r2SCAN predicts that Ti2PdCu (P4/mmm) has a computed band gap E$_{g}$ of 0.00 eV. PBEsol predicts that AlMg$_{4}$ (Immm) has a computed band gap E$_{g}$ of 0.00 eV. DD-RSH-CAM predicts that In$_{2}$P$_{2}$S$_{2}$Te$_{5}$Se (P1) has a computed band gap E$_{g}$ of 1.54 eV. WC predicts that In$_{5}$N$_{2}$PSb$_{2}$ (Imm2) has a computed band gap E$_{g}$ of 0.00 eV. HSE06 gives Mg3ZnAl3Ge2 (P-62m) a computed band gap E$_{g}$ of 0.00 eV. LDA predicts that Ga4PN2Sb (Pm) (remark: doubtful: it relaxed to a cell whose proportions differ from the given one's by over 8%) has a computed band gap E$_{g}$ of 0.00 eV. RS-DDH gives NbScSr$_{2}$O$_{6}$ (Fm$\bar{3}$m) (using the Ba$_{2}$ScNbO$_{6}$ cell parameters) a computed band gap E$_{g}$ of 4.74 eV. HISS predicts that Mg2PtZn (P63/mmc) has a computed band gap E$_{g}$ of 0.00 eV. HSE03 gives AlHf$_{2}$Si$_{2}$ (Immm) (+0.8% (010) biaxial strain) a computed band gap E$_{g}$ of 0.00 eV. HSE06 predicts that Sc$_{2}$GeSe (P6$_{3}$/mmc) has a computed band gap E$_{g}$ of 0.00 eV. DD-RSH-CAM gives Ga3Al2P5 (Imm2) a computed band gap E$_{g}$ of 2.30 eV. HSE06 gives Zn$_{2}$MgS$_{3}$ (Imm2) a computed band gap E$_{g}$ of 3.71 eV. HISS predicts that ScInN2 (Cm) has a computed band gap E$_{g}$ of 3.25 eV. AM05 predicts that InGa$_{3}$As$_{2}$Bi$_{2}$ (Amm2) (using the InGa$_{3}$As$_{2}$Sb$_{2}$ cell parameters) has a computed band gap E$_{g}$ of 0.00 eV. LDA predicts that Ti$_{2}$Se$_{3}$Te (P$\bar{6}$m2) has a computed band gap E$_{g}$ of 0.00 eV. TASK gives Ca$_{3}$S$_{2}$Te (P$\bar{3}$m1) a computed band gap E$_{g}$ of 2.42 eV. SG4 gives AlSnRbF₆ (P1, no. 1) a computed band gap E$_{g}$ of 4.61 eV. r²SCAN+D3(BJ) gives Ga$_{2}$B$_{4}$As$_{3}$Sb$_{3}$ (P3m1) (ε$_{biax}$ = +2% in the (0001) plane, all other strains zero) a computed band gap E$_{g}$ of 0.23 eV. HSE06 gives V$_{3}$C$_{2}$N (Immm) (+0.5% (001) biaxial strain) a computed band gap E$_{g}$ of 0.00 eV. DD-r²SCANH gives ScSb$_{2}$Se$_{2}$S$_{2}$Br (C2/m) a computed band gap E$_{g}$ of 2.00 eV. DD-RSH-CAM gives VTlF$_{6}$ (R$\bar{3}$m) (using the TlTaF$_{6}$ cell parameters) a computed band gap E$_{g}$ of 6.23 eV. PBEsol predicts that Nb2Ru3Co (R-3m) (on the lattice of Nb2Fe3Co) has a computed band gap E$_{g}$ of 0.00 eV. TASK predicts that Mg$_{2}$BaSeS$_{2}$ (Immm) (uniaxial [001] strain of +3%) has a computed band gap E$_{g}$ of 3.29 eV. PBEsol gives BiTaNa$_{2}$O$_{6}$ (R3) (-1.6% (0001) biaxial strain) a computed band gap E$_{g}$ of 1.43 eV.